Calculated properties

With r²SCAN, we obtain for Ge substituting for In (site 4 of 4) in In4Au3SnBi [P3m1] (1 in 16) an electronic DOS in a window of about ±0.4 eV centered on the Fermi energy of 0.335 states/eV per atom. Calculations on a two-dimensional crystal of F₂O₆P₂Zr with HSE06 yield a unit-cell parameter a of 5.448 Å and a thickness between the outermost atoms of 6.265 Å. With PBEsol, we obtain for Pb substituting for Sn (5-fold site) in Ba2Pd4Sn3Bi [C222] (1 in 9) a unit-cell parameter a of 6.795 Å, a length of lattice vector b of 6.809 Å, a c-axis lattice parameter of 10.56 Å, a ⟨d⟩ from the doped site to its 5 NNs of 2.818 Å and a relative change in volume per atom of 0.607 %. Calculations on Cu4Al [P-3m1] with HSE12s yield an electronic DOS in a window of about ±0.2 eV centered on the Fermi energy of 0.215 states/eV per atom. With r²SCAN, we obtain for a two-dimensional crystal of HfSSe [C2/m] (5 layers) a m_h* (harmonic average over directions) of 0.213 mₑ. With r²SCAN+rVV10, we obtain for neutral tantalum on the gallium site (Ta_Ga) in CoGaRuTa [F4̄3m] (32-atom cell) an electronic DOS in a window of about ±0.4 eV centered on the Fermi energy of 0.340 states/eV per atom, an electron spin polarization in an energy window around E_F of 94.98 %, a total spin magnetic moment of the cell of 9.999 μ_B and a maximum local spin moment of 1.355 μ_B. Calculations on ordered In₀.₂₅Ga₀.₇₅Se [P2/m] with PET-MAD-S 1.6+D3(BJ) (machine-learned potential) (remark: without LO-TO splitting) yield a highest phonon wavenumber at q = 0 (without LO–TO splitting) of 295 1/cm. Calculations on a copper-on-iron substitution (Cu_Fe) in Al₂Fe₃Ge [P6₃/mmc] (1 in 18) with PBEsol yield an electronic DOS in a window of about ±0.4 eV centered on the Fermi energy of 0.592 states/eV per atom, an electron spin polarization in an energy window around E_F of -40.14 %, a total spin magnetic moment of the cell of 23.74 μ_B and a maximum local spin moment of 1.605 μ_B. Calculations on a neutral H interstitial in La2O [P4/mmm] (24-atom cell) with LDA yield an electronic DOS in a window of about ±0.4 eV centered on the Fermi energy of 0.800 states/eV per atom. With PET-MAD-S 1.6 (machine-learned potential), we obtain for AlPtY₄Zn₂ [R3̄m] a formation enthalpy of -0.67 eV atom⁻¹. With r²SCAN+D3(BJ), we obtain for a neutral Rh vacancy (site 3 of 3) in RuRh2Ga3 [P-3m1] (36-atom cell, from the pure elements) (remark: doubtful: it includes the strain energy of another functional's geometry) an E_f of 2.13 eV. With HLE16, we obtain for a (101̄0)-oriented I₂RbTl surface [R3̄m] (8.7 Å film) a conduction band minimum below the vacuum level of 2.91 eV. With r²SCAN, we obtain for a gallium-on-germanium substitution (Ga_Ge) (site 2 of 4) in CuGe₄La₂Ni [C2] (1 in 16) an electronic DOS in a window of about ±0.4 eV centered on the Fermi energy of 0.350 states/eV per atom. Calculations on MgPd₃Sc₂ [P4/mmm] with LDA yield an electronic DOS in a window of about ±0.4 eV centered on the Fermi energy of 0.533 states/eV per atom. With HSEsol, we obtain for the (010) surface of Mg3Ag3Zn2 [Immm] (11.2 Å film) (remark: doubtful) an electronic DOS in a window of about ±0.2 eV centered on the Fermi energy of 0.222 states/eV per atom. With MS-B86bl, we obtain for As₂GaIn₅N₃P [Cm] an electronic DOS in a window of about ±0.4 eV centered on the Fermi energy of 0.112 states/eV per atom. With r²SCAN, we obtain for a neutral Hf vacancy in Hf2AgZn2 [P4/mbm] (30-atom cell) an average nearest-neighbor outward relaxation at the defect site of -0.183 Å and a largest atomic shift in the host crystal of 0.362 Å. Calculations on a neutral zinc-site vacancy (V_Zn) (5-fold site) in GaSrZn₃ [I4mm] (25-atom cell, from the pure elements) with PET-OMat-S (machine-learned potential) yield an E_f of 0.85 eV. With HSE06, we obtain for Co₃FeGa₂ [P4/mmm] a computed VBM–CBM gap of 0.00 eV. Calculations on the (010) surface of NbCo2B2 [Cmc21] (14.2 Å film) with PBEsol yield a γ_surf of 3.47 J/m2. Calculations on a (112̄0)-oriented Cl₆CsI surface [R3̄m] (20.0 Å film) with HSE06 yield an ionization potential of 7.68 eV. With PBEsol, we obtain for a (112̄0)-oriented CoIr₂Ru₂ surface [R3m] (8.0 Å film) an average nearest-neighbor distance ⟨d_NN⟩ of 2.508 Å, a distance between the top and bottom atomic planes of the slab of 6.482 Å and a minimum interatomic distance of 2.388 Å. Calculations on a gold-on-titanium substitution (Au_Ti) in 1T-S₂Ti (1 in 9) with r²SCAN+SOC yield a computed ε(lowest unoccupied) − ε(highest occupied) of 0.000 eV. With v2-sregTM, we obtain for a neutral As interstitial in Hf4Sb2AsP [P-3m1] (32-atom cell) an electronic DOS in a window of about ±0.4 eV centered on the Fermi energy of 0.340 states/eV per atom. Calculations on a (010)-oriented AsRuSb surface [P2₁/c] (12.8 Å film) with LDA yield an ionization potential of 5.00 eV. With PBEsol, we obtain for AlGaO₂Sc₆ [Fmmm] an average volume per atom of 16.5 Å³/atom. Calculations on a two-dimensional crystal of Ga₃SSeTe [Cm] (2 layers) with LDA (remark: doubtful) yield a conduction band minimum below the vacuum level of 3.90 eV. With LDA, we obtain for SiTi₂ [P6₃/mmc] (remark: doubtful: it includes the strain energy of another functional's geometry) a formation enthalpy of -0.69 eV atom⁻¹. With r²SCAN, we obtain for neutral tantalum on the niobium site (Ta_Nb) (site 1 of 3) in Hf₄N₈Nb₃Ta [Pm] (32-atom cell) an electronic DOS in a window of about ±0.4 eV centered on the Fermi energy of 0.247 states/eV per atom. Calculations on Ag₂Pt₂Ta [Cm] with r²SCAN yield a bulk elastic modulus of 189 GPa. Calculations on a (101̄0)-oriented NSc₂Sn surface [P6₃/mmc] (14.1 Å film) with HSE06 yield a computed VBM–CBM gap of 0.00 eV. Calculations on Ir4CuAuZn6 [C2/m] with HSE06 yield a bulk elastic modulus of 185 GPa.